PBEsol on HSE06 geometries run on α-quartz SiO2, carbon replacing oxygen next to a sodium interstitial defect, charge 0, spin 1/2, about C1 symmetry, nucleus: O with 2 Si at 1.61 to 1.62 Å, 2.79 Å from the atom with the most spin finished: ¹⁷O isotropic hyperfine coupling constant = -2.39 MHz, anisotropic part b of the ¹⁷O hyperfine interaction (A∥ = a_iso + 2b) = -5.89 MHz, quadrupolar coupling constant χ of oxygen-17 = -4.93 MHz, net unpaired spin inside the atomic Voronoi polyhedron = 0.035 electrons
r²SCAN molecular dynamics run on initially bare monoclinic HfO2(-111), then modified (O replaced by 2 F: 0.8 per nm²), recoil ejection of HfF from the surface, kick along the outward normal to the group HfF as a whole with ligands that it shared with its neighbours, which has 5 Hf-O, 1 Hf-F and 1 F-Hf bonds to the surface and whose Hf lies 1.23 Å below the highest atom, 1.31 nm² cell at 0 K, one trajectory after a recoil of 19.28 eV, the departing fragment being the kicked atoms with any ligands that hung on them, less any that have broken away (remark: may be off, as the trajectory didn't conserve energy well) finished: greatest force pulling the departing fragment back = 7.08 eV/Å, vertical rise of the escaping fragment at the force maximum = 1.10 Å
RPBE on rescaled rev-vdW-DF2 geometries run on atomic Si adsorbed on stepped Mo(321), 1.8 Si atoms/nm², most stable site (remark: the same calculation in rev-vdW-DF2 missed its lab check on pure metals) finished: ΔE_ads(Si) with respect to solid Si, exothermic negative = -1.48 eV
harmonic transition-state theory on RPBE//rev-vdW-DF2 run on reaction Co(CO)3(NO)* → Co(CO)3* + NO* on the Co/Si termination of CoSi(100) precovered by CO at 3.4 per nm², 1.17 nm² cell (remark: an adsorbed state may be short-lived; it may split as it lands; the barrier may be too high, as the path starts above the reactants' lowest state; may be too fast, as any rise to the separated fragments isn't counted) finished: log10 of the forward rate constant in s⁻¹ at 200 °C = 7.9, log10 of the forward rate constant in s⁻¹ at 300 °C = 8.8, log10 of the forward rate constant in s⁻¹ at 400 °C = 9.4
DD-r²SCAN run on α-quartz GeO2, magnesium replacing germanium, net spin 4 μB at charge +2 and 3 μB at charge +1, in a metastable form at charge +2 and +1 (remark: the same atoms are lower as another defect; such barriers missed their lab check, and real ones can be far lower) finished: classical barrier for hole capture at charge state +1 (configuration-coordinate diagram) = 0.07 eV, ΔE_b for h⁺ capture (Marcus), initial charge state +1 = 0.05 eV
rev-vdW-DF2 run on clean Si(001)-2×1, band of the Ge-O stretch of OH bonded to Ge (one mode per cell) at the reacting site after the step H2O(g) → OH* + H* (at neighbouring atoms of two dimers in one row (bare Ge and bare Ge)), 2.4 nm² cell (remark: the product may have lower forms) finished: mean length of the bonds involved in the stretch = 1.826 Å
HSE06 ΔSCF on r²SCAN+rVV10 geometries run on bare monoclinic ZrO2(-111), surface Zr atom (bonded to 6 O, and to N of the adsorbate; 0.8 Å below the adsorbate-free surface's top heavy atom) beside reacted Ta(NtBu)(NEt2)3 (split into C12H29N3Ta (on O and Zr) and C4H10N (on Zr)), coverage 0.56 per nm² (remark: its lab check passed, but had no case like this; its calibration, in a metal, may not carry over; other products may be lower; less sure for a transition metal in a compound) finished: binding energy E_b of the zirconium 3d5/2 level with respect to the vacuum level of the surface without adsorbates (calibrated to one measured line) = 186.95 eV
r²SCAN+rVV10 run on free-standing fluorite-type CeO2 (Fm-3m) nanosheet with (111) faces and 6 cation layers, 1×2 cell, bare, doped with 2 La for Ce and 1 O vacancy per 102 Å² cell, dopants in the second cation layer (remark: not checked against measurements; the k-mesh can miss a band edge) finished: vacuum level on the side nearer the dopants minus the valence band edge energy = 6.19 eV, ionisation potential of the surface furthest from the dopants = 6.62 eV, dopant-side electron affinity = 4.23 eV, electron affinity (E_vac − E_C), far face = 4.67 eV, theoretical bandgap (counting any surface states) = 1.96 eV
r²SCAN on HSE06 geometries run on alpha-Al2O3, gallium replacing aluminum next to an oxygen interstitial, charge +1, spin 1/2, about C1 symmetry, nucleus: Al with 6 O at 1.76 to 1.96 Å, 1.77 Å from the atom with the most spin (remark: the isotropic part lacks core polarization) finished: isotropic hyperfine parameter a for ²⁷Al = -15.8 MHz, ²⁷Al anisotropic hyperfine constant b (A∥ = a + 2b) = 1.52 MHz
r²SCAN molecular dynamics run on initially clean W(110) with 28.3 H atoms added per nm², recoil ejection of WH from the surface, kick along the outward normal to the group WH as a whole, which has 10 W-W and 4 W-H bonds to the surface and whose W lies 1.73 Å below the highest atom, 0.85 nm² cell at 0 K, one trajectory after a recoil of 11.28 eV, the departing fragment being the kicked atoms with any ligands that hung on them, less any that have broken away finished: KE_⊥ of the departing fragment at 16.19 fs = 9.94 eV, KE_⊥ of the departing fragment at 31.8 fs = 8.15 eV, KE_⊥ of the departing fragment at 50.73 fs = 6.06 eV, KE_⊥ of the departing fragment at 71.3 fs = 4.40 eV, KE_⊥ of the departing fragment at 96.99 fs = 2.88 eV, KE_⊥ of the departing fragment at 130.39 fs = 1.50 eV
RPBE on r²SCAN geometries run on Re_i in amorphous Ru50Zr50, relaxed from the largest voids, mean over sites (remark: the same calculation in r2SCAN missed its lab check; a learned potential made the glass; single hops understate the barrier to diffusion) finished: E_m of the easiest single hop = 0.99 eV
r²SCAN molecular dynamics run on a-Si3N4 with F and NH after structural rearrangement, one impact of a neutral 5 eV H atom, incident along the normal, on a line that passes 1.77 Å from H 0.7 Å above the top and 1.30 Å from N at the top, slab at 0 K, depths below the host's highest atom, negative above it (remark: one trajectory, not a mean; a learned potential made the glass) finished: ΔE_pot at 12.4 fs = 3.32 eV, ΔE_pot at 14.7 fs = 1.78 eV, ΔE_pot at 19.4 fs = 0.44 eV, ΔE_pot at 26 fs = 0.70 eV, ΔE_pot at 33.1 fs = 0.46 eV, ΔE_pot at 37.5 fs = 0.34 eV
r²SCAN+rVV10//rev-vdW-DF2 run on MeCp* layer on Rh(100), 1.16 nm² cell (remark: not checked against measurements) finished: average formation energy per adsorbate with respect to CH4 and H2 gases, 0.9 adsorbates/nm² = 4.04 eV, average formation energy per adsorbate with respect to CH4 and H2 gases, 1.7 adsorbates/nm² = 4.11 eV, average formation energy per adsorbate with respect to CH4 and H2 gases, 2.6 adsorbates/nm² = 4.33 eV, average formation energy per adsorbate with respect to CH4 and H2 gases, 3.4 adsorbates/nm² = 4.74 eV
r²SCAN run on GaN (space group P63mc), cleavage along a (10-10) plane decorated with H interstitials, wurtzite structure, 12.09 H per nm² or 2 per primitive cell of the plane, neutral cell, cut between atomic planes 1.84 Å apart, with Ga and N outermost on both sides (remark: the guests' form in the crystal is probably only metastable) finished: decohesion stress at 0.25 Å opening without atomic relaxation = 6.52 GPa, decohesion stress at 0.45 Å opening without atomic relaxation = 9.32 GPa, decohesion stress at 0.65 Å opening without atomic relaxation = 10.5 GPa, decohesion stress at 0.85 Å opening without atomic relaxation = 10.8 GPa, decohesion stress at 0.9 Å opening without atomic relaxation = 10.9 GPa, decohesion stress at 1.4 Å opening without atomic relaxation = 6.86 GPa
r²SCAN+rVV10 run on Ge(100)-(2×1):H with one H per dimer atom, etch step (*Ge)2(*GeH)Ge• + CF3I(g) → (*Ge)2(*GeH)GeI + CF3(g) (the dangling bond taking I from CF3I), 1.28 nm² cell finished: ΔE_ZPE of adsorption into the pre-reaction state = -0.02 eV, zero-point energy correction to the reaction energy from separated reactants to separated products = -0.02 eV
r²SCAN+rVV10//rev-vdW-DF2 run on O-transfer step from adsorbed CFO to the Ir(100) surface, CFO* → CF* + O* (remark: the same calculation in rev-vdW-DF2 missed its lab check) finished: activation energy from the adsorbed reactant = 0.78 eV